{"formula": "hexagonal InGaO3", "sg": "P63/mmc", "xc": "derived from HSE06, and from the study of doping limits (r²SCAN, against HSE06's band edges)", "span between the two doping limits [eV]": 3.63}
{"formula": "Ni3In2Se2", "sg": "R-3m", "xc": "DFT (r2SCAN)", "remark": "the magnetic order is undecided", "largest atomic moment [μB]": 0.08, "magnetisation [T]": 0.02, "size of the spin polarisation at Fermi level [%]": 20, "lead of parallel spins over the best other order [meV per magnetic atom]": 0.0}
{"formula": "Sc5Ge2", "sg": "#15", "xc": "DFT (r2SCAN)", "remark": "the magnetic order is undecided", "magnetic moment [μB per atom]": 0.00}
{"formula": "PdCo2Se4", "sg": "#227", "case": "(100) slab", "xc": "DFT (r2SCAN)", "remark": "on the CoSe2 side of (100), next to Co and Se", "barrier to splitting gaseous H2 in r2SCAN [eV]": 0.747, "barrier to splitting adsorbed H2 in r2SCAN [eV]": 1.04, "transition-state energy for splitting H2 in r2SCAN [eV]": 0.75, "energy of H2's fragments side by side in r2SCAN [eV]": 0.35}
{"formula": "MgCu7Sr8F32", "sg": "#71", "xc": "r²SCAN+U", "remark": "the magnetic order is undecided", "magnetic moment [μB per atom]": 0.02}
{"formula": "murdochite-type MnMg6O8", "case": "(210) slab", "xc": "r²SCAN+U+rVV10", "surface energy [J/m²]": 2.06}
{"formula": "Zr2Nb2C3", "sg": "C2/m", "case": "(31-1) surface", "xc": "the study of a molecule's splitting in DFT (r²SCAN, on a path from the gas that only a learned potential relaxed)", "remark": "on (31−1)", "barrier to splitting gaseous H2O in r2SCAN [eV]": 0.00}
{"formula": "Fe2Sr3O5", "sg": "#71", "xc": "r²SCAN+U", "density [g/cm³]": 5.18, "energy above competing phases [meV/atom]": 15}
{"formula": "TlBC4N4 (thallium tetracyanoborate)", "sg": "#88", "xc": "G₀W₀@r²SCAN, before the exciton", "calculated band gap by G0W0, before the exciton [eV]": 8.04}
{"formula": "Ag2SiF6 (silver hexafluorosilicate)", "sg": "#12", "case": "(110) slab", "xc": "band alignment in G0W0 (on r²SCAN's bands)", "ionisation energy by G0W0 [eV]": 9.60, "electron affinity by G0W0 at the most stable face [eV]": 3.44}
{"formula": "Pd12ScB6", "sg": "#36", "xc": "DFT (r2SCAN)", "density [g/cm³]": 9.21, "energy above competing phases [meV/atom]": 136, "cohesive energy [eV/atom]": 5.01, "states at Fermi level [per eV per atom]": 0.31}
{"formula": "Zr6CoCl15", "sg": "#229", "case": "(100) slab", "xc": "the study of adsorption in HSE06 (starting from r²SCAN+rVV10's structures)", "adsorption energy of CO by HSE06 [eV]": -0.38}